{"compound": "non-crystalline InGaZnO4", "system": "O atom (neighbours Ga at 1.85 Å (which has 4 O), In at 2.19 Å (6 O), In at 2.23 Å (6 O), In at 2.63 Å (6 O); 3.93 Å from the defect) at an O vacancy (charge +2; the missing O was bonded to 2 Ga and 1 Zn; nearest metals Ga at 2.3 Å, Zn at 2.4 Å, Ga at 2.4 Å, Ga at 3.1 Å and In at 3.5 Å), convolved with a 1 eV broadening function, energies calibrated on the observed peak of ZnO", "method": "r2SCAN with half a core hole", "remark": "such values missed their lab check; a learned potential made the glass", "energy of the 5th of 5 peaks in the oxygen K-edge X-ray absorption spectrum [eV]": 545.8}
{"compound": "H–Si(110) (every top-layer Si singly H-terminated)", "system": "PH3 adsorbed, at a gas pressure of 10 Pa, in a 1.25 nm² simulation cell", "method": "transition-state theory on HSE06-D3(BJ)//r2SCAN+rVV10", "remark": "not checked against measurements", "lg θeq for molecular adsorption at 250 °C, with no reactions considered": -7.9}
{"compound": "amorphous SiO2 with 4.1 OH per nm²", "system": "inhibitor layer of phenylphosphonic acid (bound by PhPO3H2 + OH* → PC6H6O3* + H2O), 1.45 nm² cell", "method": "rev-vdW-DF2//r2SCAN+rVV10", "remark": "r2SCAN+rVV10 missed its lab check on layers' densities and losses; one patch of a glass that a learned potential made; the slab has a lower form", "saturation density of molecules, until sites are exhausted or further molecules bind over 0.8 eV more weakly than the first [molecules per nm²]": 2.8}
{"compound": "t-Hf0.5Zr0.5O2 (space group P42/nmc) co-doped with 12.5% La and 6.25% Ti on cation sites plus 3.12% compensating V_O per O site", "system": "fully relaxed, single Hf13Zr13La4Ti2O62 SQS", "method": "DFT (LDA)", "remark": "not checked against measurements; the tetragonal cell is distorted, and is tetragonal only on average", "calculated energy gap (counting any defect levels) [eV]": 3.17}
{"compound": "4H-silicon carbide", "space_group": "#186", "system": "interstitial Co atom, 4H polytype, charge 0, spin 1/2, about Cs symmetry, nucleus: C with 4 Si at 1.81 to 1.95 Å and 1 Co at 1.98 Å, 1.98 Å from the atom with the most spin", "method": "r2SCAN on HSE06 geometries", "remark": "this charge is never the stable one; in a test radical the isotropic part was over 25% off the all-electron value", "¹³C Fermi contact term a [MHz]": -2.97, "dipolar ¹³C hyperfine coupling constant T (A∥ = a_iso + 2T) [MHz]": 3.12}
{"compound": "isolated neutral Br–Sr diatomic system", "system": "lowest electronic state found, relative to the separated-atom limit", "method": "scalar-relativistic LDA", "remark": "not checked against measurements", "interatomic potential at 0.3 Å [eV]": 8455.0, "interatomic potential at 0.35 Å [eV]": 5712.7, "interatomic potential at 0.4 Å [eV]": 3951.4, "interatomic potential at 0.45 Å [eV]": 2840.7, "interatomic potential at 0.5 Å [eV]": 2117.8, "interatomic potential at 0.6 Å [eV]": 1143.7}
{"compound": "Ru", "space_group": "P63/mmc", "system": "free-standing 0.7 nm thick (10-10) film, 6 atomic layers, both faces Ru-terminated and cut 0.78 Å above the next layer", "method": "DFT (r2SCAN)", "remark": "magnetic here, unlike the bulk, perhaps spuriously; functionals differ widely on its moments", "density of states at the Fermi level [states/(eV atom)]": 1.09}
{"compound": "amorphous Ga-Zn oxide (Ga:Zn = 1:5)", "system": "Ga atom (bonded to 4 O at 1.80 to 1.87 Å) (the lower in coupling of 2 such), defect-free, quenched sample 1", "method": "r2SCAN with semicore states", "remark": "such values missed their lab check; a learned potential made the glass", "⁷¹Ga quadrupolar coupling constant C_Q [MHz]": 12.3}
{"compound": "reaction Ru(dmbd)* → Ru* + dmbd* on Ru/Si-terminated CsCl-type RuSi(110)", "system": "dmbd: 2,3-dimethylbutadiene", "method": "harmonic transition-state theory on optB88-vdW//rev-vdW-DF2", "remark": "the same calculation in rev-vdW-DF2 missed its lab check on barriers; the barrier may be too low, as DFT didn't follow the whole path; DFT didn't follow the whole path; the saddle is mainly another motion than the bond's breaking", "log10(kf/s⁻¹) at 200 °C": -6.7, "log10(kf/s⁻¹) at 300 °C": -3.2, "log10(kf/s⁻¹) at 400 °C": -0.8, "300 °C reverse rate constant per site at unit coverages, log10(k/s⁻¹)": 8.2}
{"compound": "Cu(iPr-amd) adsorbed on Al-terminated θ-CuAl2(001) precovered with 21.9 Cu per nm²", "system": "1.83 nm² cell, iPr-amd: N,N'-diisopropylacetamidinate", "method": "RPBE//rev-vdW-DF2", "remark": "the same calculation in rev-vdW-DF2 missed its lab check on clean surfaces; the surface itself rearranges; the layer rearranges into a lower form than its reference; the layer is metastable", "Ead (negative = bound) [eV]": -2.48, "ΔE_ads relative to the clean surface (positive = weaker adsorption) [eV]": 0.39}
{"compound": "reaction MoO2(acac)2(g) → Mo(s) + 2 C2H2(g) + 6 CO(g) + 5 H2(g)", "system": "acac: acetylacetonate", "method": "CCSD(T) with measured sublimation enthalpies", "reaction enthalpy at 298 K [eV]": 10.32}
{"compound": "glassy ZrO2", "system": "reaction Zr-O + NH3 → Zr-NH2 + H-O of one molecule with one Zr-O bond, for one representative 2.05 Å Zr–O bond, attacked Zr coordinated by 7 O, leaving O by 3 Zr, at 98° and 140° to the breaking bond", "method": "r2SCAN+rVV10", "remark": "this method missed its lab check on reaction energies; a learned potential made the glass; other bonds change too; the search is unsure in glasses with a metal; the attacked bond doesn't fully break; includes a lasting rearrangement of the glass", "energy of reaction from the separated gas molecule and glass, negative when energetically favored [eV]": 1.83}
{"compound": "clean m-HfO2(001)", "system": "etch step HBr(g) → Br (on 2 Hf) + H (on 1 O) (HBr splitting its H-Br bond, starting over Hf and O), lateral cell area of 1.06 nm²", "method": "r2SCAN+rVV10", "remark": "not checked against measurements; the surface is metastable, as it has a lower form", "reaction energy ΔEr from the isolated reactants to the product [eV]": -1.66}
{"compound": "Ir(acac)(CO)2 adsorbed on Ir(111) precovered with 6.2 CH3 per nm²", "system": "1.61 nm² cell, acac: acetylacetonate", "method": "RPBE//rev-vdW-DF2", "remark": "the same calculation in rev-vdW-DF2 missed its lab check on clean surfaces", "Ead (negative = bound) [eV]": 1.13, "ΔE_ads relative to the clean surface (positive = weaker adsorption) [eV]": 2.10}
{"compound": "pristine TiN(100)", "system": "reaction [C2H5O]* + Mo(NtBu)2(NMe2)2 → NMe2* + [C2H5O]Mo(NtBu)2(NMe2) (Mo(NtBu)2(NMe2)2 = bis(tert-butylimido)bis(dimethylamido)molybdenum) at a full inhibitor layer of ethanol (bound by EtOH → C2H5O* + ½ H2; 6.7 per nm²), less one molecule per cell,, at a gas pressure of 10 Pa, in a 1.78 nm² simulation cell", "method": "transition-state theory on rev-vdW-DF2//r2SCAN+rVV10", "remark": "not checked against measurements; from a constrained structure, not a true saddle; with estimated vibrations", "log10(k/s⁻¹) from the adsorbed state at 250 °C": -19.1}
{"compound": "isolated neutral F–Re diatomic system", "system": "lowest electronic state found, relative to the separated-atom limit", "method": "scalar-relativistic CCSD(T)", "remark": "not checked against measurements", "interatomic potential at 0.6 Å [eV]": 530.9, "interatomic potential at 0.7 Å [eV]": 292.0}
{"compound": "a-Al2O3 slab with 7.2 surface OH per nm²", "system": "reaction O-H* + MoOCl4 → O-MoOCl3* + HCl at a full inhibitor layer of butylphosphonic acid (bound by BuPO3H2 + OH* → PC4H10O3* + H2O; 5.4 per nm²), less one molecule per cell,, at a gas pressure of 10 Pa, in a 1.11 nm² simulation cell", "method": "transition-state theory on rev-vdW-DF2//r2SCAN+rVV10", "remark": "not checked against measurements; from a constrained structure, not a true saddle; one patch of a glass that a learned potential made; the reference layer relaxed to a lower form; the slab has a lower form; the true top may be higher; with estimated vibrations", "log10 of the net turnover frequency in s⁻¹ at 250 °C, neglecting competing reactions": -12.0, "log10 of the net turnover frequency in s⁻¹ at 400 °C, neglecting competing reactions": -9.4, "log10 of the net turnover frequency in s⁻¹ at 550 °C, neglecting competing reactions": -7.8}
{"compound": "β-Si3N4(0001) with 6.0 OH and 6.0 NH per nm², carrying the product of Ru(dmbd)(CO)3 → Ru(dmbd)(CO)2* + CO", "system": "reaction Ru(dmbd)(CO)2* + H2 → RuH(CO)2(dmbd·H)*, at a gas pressure of 10 Pa, in a 1.50 nm² simulation cell", "method": "transition-state theory on optB88-vdW//r2SCAN+rVV10", "remark": "not checked against measurements; a lower path may exist; the saddle may be that of another motion; the slab has a lower form", "log10(k/s⁻¹) from the adsorbed state at 250 °C": 6.6}